Calculated properties

Sr+Si co-substituted GaN in the zinc blende structure (cation site fractions: Sr 16.7%, Si 16.7%), stress-free, one quasi-random Ga32Sr8Si8N48 cell by r²SCAN+rVV10 (remark: not checked against measurements) => a lattice parameter 4.601 angstrom
RuAl(110) with a terrace Cl coverage of 4.0 nm⁻², etch step *RuCl + *Cl → RuCl2(g) (the Ru is an adatom, and takes Cl from the terrace), 1.00 nm² cell by transition-state theory on RPBE//r²SCAN+rVV10 (remark: not checked against measurements; its electronic state is in doubt; r2SCAN+rVV10's magnetism here may be an artefact; the products lie above the transition state) => log10 of the barrier-crossing rate constant in s⁻¹ at 25 °C 2.3, log10 of the barrier-crossing rate constant in s⁻¹ at 250 °C 7.1, log10 of the barrier-crossing rate constant in s⁻¹ at 600 °C 9.7
hydroxylated anatase TiO2 (001) facet with 4.7 singly coordinated OH groups per nm², B atom (bonded to 3 F, and to O of the surface) of intact adsorbed BF3, coverage 0.78 per nm² by r²SCAN+rVV10 (remark: the real surface's full reconstruction is left out) => length of the shortest boron–fluorine bond 1.37 angstrom, largest bonded B–F distance 1.40 angstrom, boron–oxygen bond distance to the surface 1.55 angstrom, height above the topmost non-hydrogen atom of the adsorbate-free surface 1.4 angstrom
ZrO2:(Sr,Nb) in the polar Pca2₁ phase, on 3.12% and 6.25% of cation sites respectively, stress-free, one quasi-random Zr29Nb2SrO64 cell, uniform polarization reversal with oxygen crossing the cation planes, through Pbcm by HSE06 on r²SCAN+rVV10 geometries => calculated Eg (at the transition state) 4.75 eV
zinc-blende ZnS (space group F-43m, #216), P(Zn) defect by DD-RSH-CAM => P–S nearest-neighbour bond length for charge -1 2.28 angstrom, Δr(P) from the lattice site, q = -1 0.87 angstrom, P–S nearest-neighbour bond length for charge -2 2.28 angstrom, Δr(P) from the lattice site, q = -2 1.44 angstrom, P–S nearest-neighbour bond length for charge -3 2.18 angstrom, Δr(P) from the lattice site, q = -3 1.83 angstrom
splitting of surface-bound NH3 into surface-bound NH2 and one H adatom on Mo(321) with C6H5C2H5 preadsorbed at an areal density of 1.2 nm⁻², 1.67 nm² cell, PhEt: ethylbenzene by optB88-vdW//rev-vdW-DF2 (remark: the same calculation in rev-vdW-DF2 missed its lab check on clean surfaces' barriers; any barrier to entering the layer is left out) => transition-state energy referenced to the vapor-phase reactant -0.44 eV
CHCHCHCHCH* formation from adsorbed cyclopentadienyl on Rh(100) by rev-vdW-DF2 (remark: not checked against measurements) => reaction energy with each species adsorbed separately 0.54 eV
CH3 adlayer on Al-terminated NiAl(100), 1.0 nm² cell by RPBE//rev-vdW-DF2 (remark: not checked against measurements; a forced packing, past saturation) => E_ads per adsorbate at 12.1 nm⁻² (average, negative = bound) -1.17 eV
amorphous InGaZnO4 (cooled at 3 K/ps), O atom (bonded to 2 In and 2 Zn; 3.27 Å from the defect) at an O vacancy holding one H (charge +1; as H on metal; the missing O was bonded to 1 In, 1 Ga and 1 Zn; nearest metals Zn at 1.8 Å, In at 2.0 Å, Ga at 2.5 Å, Ga at 3.3 Å and In at 3.7 Å) by r2SCAN (remark: not checked against measurements; a learned potential made the glass; without the cell's charged background, about 0.2 eV higher per unit of positive charge; with the core hole its sign may differ) => ΔEB(O 1s, initial state) with respect to the pristine-film O average 0.23 eV, O 1s binding energy shift in the initial-state approximation, relative to the same atom without the defect -0.04 eV
4H-SiC (space group P63mc), Al on C's site, on the quasi-cubic site of C, net spin 1 μB at charge +4 and 2 μB at charge +3 by r2SCAN (remark: it has rearranged away from the named sites; the spin is unsure; a lower electronic state was found; one vibration describes it poorly; one charge would lose its carrier to a band; from an extrapolated curve; such barriers missed their lab check, and real ones can be far lower) => activation barrier for capture of an electron at charge +4, Marcus model 0.97 eV, Marcus barrier for hole capture in charge state +3 0.24 eV
oxygen vacancy (V_O) in amorphous indium gallium zinc oxide with In:Ga:Zn = 1:2:1 by r2SCAN (remark: a learned potential made the glass; not checked against measurements; the RPA puts such levels lower in energy) => transition energy E(+2/0), standard deviation over sites 0.40 eV, standard deviation of the (+2/0) charge transition level over sites, after any downhill hop in each charge state 0.28 eV
bare Ni(111), ordered monolayer of the phosphonic acid C12H27O3P (R-PO(OH)2 → RPO3* + H2, R = dodecyl), 4.81 molecules per nm², 1 per cell by rev-vdW-DF2 (remark: not checked against measurements) => ΔE_rxn per molecule (vs uncoated surface + gas, negative if favourable) -1.63 eV, monolayer formation energy per unit area from the uncoated surface and the gas (negative if favourable) -7.8 eV/nm², bare-substrate work function 5.38 eV